| formula | case | theory | remark | stacking energy relative to AbbA BcA [meV per unit cell] | d_int (distance between the layers' facing atomic planes) [Å] | potential step (top vacuum minus bottom vacuum) [mV] |
|---|---|---|---|---|---|---|
| bilayer of PtSSe (Se-Pt-S from the bottom) on GaS with its upper layer shifted 7/12 of the cell's long diagonal from AbbA AbC stacking | letters read from the bottom, capitals for anions, all layers strained to one lattice, AbbA BcA stacking at 1/3 | r²SCAN+rVV10 | not checked against measurements | 3.45 | 3.256 | -798.9 |